Calculated properties

crystal & space group & case & functional & remark & result \\
\hline
HfZrO4 & Pc & W(Hf)-v(Zr) complex, polar orthorhombic phase, Hf and Zr in alternate (001) planes, charge -1, spin 1/2, about C1 symmetry, nucleus: W with 7 O at 1.82 to 2.38 Å, part of the defect, 4.86 Å from the atom with the most spin & HSE06 & transition-metal guests' couplings missed their lab check; this charge is never the stable one; the PAW potential made test molecules' isotropic parts too large; the isotropic part lacks core polarization; in a test radical the isotropic part was over 25% off the all-electron value & principal ¹⁸³W hyperfine value (smallest in size) 0.02 MHz; principal ¹⁸³W hyperfine value (middle in size) -0.05 MHz; principal ¹⁸³W hyperfine value (largest in size) -0.07 MHz \\
amorphous ternary oxide containing indium and zinc in a mole ratio of 1 to 3 & - & O atom (bonded to 2 In and 2 Zn; 2.71 Å from the defect) at an O vacancy holding two H (charge +2; as one H on metal and a hydroxyl; the missing O was bonded to 3 In and 1 Zn; nearest metals Zn at 1.7 Å, In at 2.0 Å, In at 2.6 Å, In at 3.0 Å and In at 3.6 Å) & r²SCAN & not checked against measurements; a learned potential made the glass; without the cell's charged background, about 0.2 eV higher per unit of positive charge; with the core hole its sign may differ & initial-state O 1s binding-energy shift (relative to its element's mean in the defect-free film) 0.00 eV; initial-state O 1s binding-energy shift (relative to the same atom without the defect) 0.29 eV \\